Calculated properties

The reaction [C4H9S]* + Hf(NMe2)4 → NMe2* + [C4H9S]Hf(NMe2)3 (Hf(NMe2)4 = tetrakis(dimethylamido)hafnium) at a full inhibitor layer of butanethiol (bound by BuSH → C4H9S* + H*; 0.7 per nm²) on dried amorphous SiO2, with strained, exposed Si and 1.4 free OH per nm² (1.45 nm² cell, gas at 10 Pa) was studied in transition-state theory on HSE06-D3(BJ)//r2SCAN+rVV10 (remark: not checked against measurements; an unconfirmed saddle; one patch of a glass that a learned potential made; the slab has a lower form; with estimated vibrations), where its log10[k(250 °C)/s⁻¹] for the adsorbed precursor state reacting equals -3.4.